DFT results

Compound, System, Functional, Remark, Mean per-molecule reaction energy (ΔE) [eV]
OH-terminated monoclinic HfO2(-111) (2.3 terminal and 2.3 bridging OH nm⁻²), "full inhibitor layer of butanethiol (bound by BuSH + OH* → C4H9S* + H2O), A = 1.31 nm², θ = 3.8 molecules nm⁻²", optB88-vdW//r²SCAN+rVV10, r2SCAN+rVV10 missed its lab check on layers' densities and losses; the full layer is unfavourable at 200 °C and 100 Pa, -0.23
bare (100) face of TiN, "full inhibitor layer of (dimethylamino)dimethyl(3,3,3-trifluoropropyl)silane (bound by SiMe2(C2H4CF3)(NMe2) → SiC7H15NF3* + ½ H2), A = 1.78 nm², θ = 1.7 molecules nm⁻²", rev-vdW-DF2//r²SCAN+rVV10, r2SCAN+rVV10 missed its lab check on layers' densities and losses; this layer may not form, -0.75
Mo(110) (clean surface), "full inhibitor layer of 1-hexene (bound by BuCHCH2 → BuCHCH2*), A = 1.54 nm², θ = 3.3 molecules nm⁻²", optB88-vdW//r²SCAN+rVV10, r2SCAN+rVV10 missed its lab check on layers' densities and losses; another form of the layer is likelier, -1.89
bare Ru(0001), "full inhibitor layer of octylphosphonic acid (bound by OctPO3H2 → PC8H18O3* + ½ H2), 1.57 nm² cell, 5.7 molecules per nm²", rev-vdW-DF2//r²SCAN+rVV10, r2SCAN+rVV10 missed its lab check on layers' densities and losses, -2.25
bare W(110), "full inhibitor layer of (tert-butyl)(dimethylamino)dimethylsilane (bound by SiMe2(tBu)(NMe2) → SiC8H20N* + ½ H2), 1.48 nm² cell, 2.0 molecules per nm²", optB88-vdW//r²SCAN+rVV10, r2SCAN+rVV10 missed its lab check on layers' densities and losses; its electronic state is in doubt, -1.26
clean distorted cubic-phase TaN(100), "full inhibitor layer of ethanol (bound by EtOH → C2H5O* + ½ H2), A = 1.54 nm², θ = 7.8 molecules nm⁻²", RPBE//r²SCAN+rVV10, r2SCAN+rVV10 missed its lab check on layers' densities and losses; its electronic state is in doubt, -0.67
wurtzite CoO(0001) with 5.7 bridging OH per nm² (a model of cobalt's native oxide), "full inhibitor layer of ethanol (bound by EtOH + OH* → C2H5O* + H2O), 1.40 nm² cell, 5.7 molecules per nm²", optB88-vdW//r²SCAN+rVV10, r2SCAN+rVV10 missed its lab check on layers' densities and losses; this method nearly closes the oxide's gap, -0.15
"Si0.5Ge0.5(100) with OH on each dimer's Si and H on its Ge, on alternate sides of the row", "full inhibitor layer of aniline (bound by aniline → C6H6N* + H*, opening a bond of the surface), A = 1.22 nm², θ = 3.3 molecules nm⁻²", rev-vdW-DF2//r²SCAN+rVV10, r2SCAN+rVV10 missed its lab check on layers' densities and losses; this layer may not form, -0.47